First-principles data

Calculations on MgGa6Al5 [C2/m] with r2SCAN meta-GGA yield an interband part of Im ε(ω) at a photon energy of 0.5 eV of 219, an interband part of Im ε(ω) at a photon energy of 0.75 eV of 104, an interband part of Im ε(ω) at a photon energy of 1 eV of 82, an interband part of Im ε(ω) at a photon energy of 1.25 eV of 67, an interband part of Im ε(ω) at a photon energy of 1.5 eV of 41 and an interband part of Im ε(ω) at a photon energy of 2 eV of 18.